Simulation summary

rev-vdW-DF2 run on unmodified platinum (111), ordered monolayer of the phosphonic acid C10H6F17O3P (R-PO(OH)2 → RPO3* + H2, R = 1H,1H,2H,2H-perfluorodecyl), 3 molecules per nm², 1 per cell finished: number of gauche defects in the chains = 0 per cell, average number of bonds anchoring the adsorbate to the surface = 3 per molecule, mean bonding distance between oxygen in the molecule and platinum in the surface = 2.08 Å
PBEsol on rescaled r2SCAN geometries run on Cu (space group Fm-3m), Mn-F pair (Mn on Cu's site and F on Cu's site), 108-site supercell, 2.01 Å apart, on lattice sites 2.53 Å apart, sharing 4 host neighbours (remark: the same calculation in r2SCAN missed its lab check on indium's pairs in Cu and Ag) finished: binding energy (positive for attraction) = 0.240 eV